TASK gives the point defect Hg_{Cu} in cubic CuBC4N4 (P-43m) (1 out of 4) a net magnetic moment of the simulation cell (spin only) of 0.996 μB and a largest atomic spin magnetic moment of 0.515 μB.

TPSS predicts that the point defect Re_{V} in monoclinic CaV2O6 (C2/m) (16.7% Re substitution) (remark: doubtful) has a net magnetic moment of the simulation cell (spin only) of 1.999 μB.

r²SCAN predicts that the point defect Ge_{As} in rhombohedral BaTa2As2O11 (R-3m) (12.5% Ge substitution) has a net magnetic moment of the simulation cell (spin only) of 1 μB.

DFT-LDA predicts that the point defect Ge_{Nb}^{0} in tetragonal ScGeNbO6 (P4_2nm) (supercell of 36 atoms) (remark: doubtful) has a net magnetic moment of the simulation cell (spin only) of 0.110 μB and a largest atomic spin magnetic moment of 0.019 μB.

r2SCAN+D4 predicts that the point defect V_{N}^{0} (site 2 of 3) in tetragonal Ga2AlN3 (P-4m2) (supercell of 48 atoms) (remark: doubtful: the moment doesn't fit the electron count, so bands are partly filled on this k-mesh) has a net magnetic moment of the simulation cell (spin only) of 0.545 μB and a largest atomic spin magnetic moment of 0.049 μB.

TASK gives the point defect Cl_{O} (site 1 of 9) in monoclinic La4LuScO9 (Cm) (1 out of 18) a net magnetic moment of the simulation cell (spin only) of 1 μB and a largest atomic spin magnetic moment of 0.197 μB.

r²SCAN predicts that the point defect V_{Na}^{0} (site 2 of 2) in rhombohedral KNa2ScBr6 (R3) (supercell of 40 atoms) has a net magnetic moment of the simulation cell (spin only) of 1 μB and a largest atomic spin magnetic moment of 0.110 μB.

PBEsol+U gives the point defect N_{O} in cubic Ba2TiSnO6 (Fm-3m) (1 out of 24) a net magnetic moment of the simulation cell (spin only) of 1 μB and a largest atomic spin magnetic moment of 0.610 μB.